Simulation summary

With HSE06, we obtain for CuHg [P6̄m2] (remark: doubtful) a ⟨vF⟩ of 15.07 10⁵ m/s. With PBEsol, we obtain for SiCN2 [Pmn21] (+2% biaxial strain in the (001) plane) a cell volume per atom of 9.1 A^3/atom. With LDA, we obtain for Co₂InMn [Fm3̄m] a cell volume per atom of 12.3 A^3/atom. With PET-MAD-S 1.6 (machine-learned potential), we obtain for RuZr₃ [Immm] an E_form of -0.33 eV/atom. With HISS+SOC, we obtain for As₃BiSiSnZn₂ [P1] a CBM effective mass of 0.07 mₑ. With r2SCAN+rVV10, we obtain for InNiRuZr [F4̄3m] a D(E) averaged from about 0.2 eV below to about 0.2 eV above EF of 0.721 states/eV per atom, a ⟨vF⟩ of 3.674 10⁵ m/s, a Drude ħω_p (rms average over x, y and z) of 4.402 eV and a directionally averaged resistivity–mean free path product of 10.12 10⁻¹⁶ Ω m². Calculations on Ti3InN [Pm-3m] (+3% uniaxial strain along [001]) with SG4 yield a min. optical phonon freq. at Γ (imag. as negative) of 167.6 1/cm. With r2SCAN, we obtain for zinc cyanamide [I4̄2d] (-0.5% uniaxial strain along [110]) a ⟨ε⊥⟩ of 0.100 %.